theta-NTa (space group P-6m2, hexagonal), He interstitial defect (He_{i}), in the most stable geometry along its diffusion pathway by GGA-PBEsol (remark: not checked against measurements) -> P_min, lowest principal value of the elastic dipole tensor P_ij (P > 0 for expansion) 5.8 eV, intermediate eigenvalue of the elastic dipole tensor (positive for lattice expansion) 11.9 eV, maximum eigenvalue of the elastic dipole tensor P_ij (positive = expansive) 11.9 eV
α-GaN, complex formed by a Be dopant on a Ga site and a Si dopant on a Ga site (Be_{Ga}–Si_{Ga}), global-minimum configuration found for each charge state by DD-r2SCAN (remark: not checked against measurements) -> lowest eigenvalue of the elastic dipole tensor in charge state 0 (positive for lattice expansion) -16.4 eV, median of the three elastic dipole tensor eigenvalues for the defect with charge 0 (positive when the crystal tends to expand) -16.0 eV, P_1 in the 0 charge state (elastic dipole principal values ordered P_1 ≥ P_2 ≥ P_3, positive for dilatation of the crystal) -14.3 eV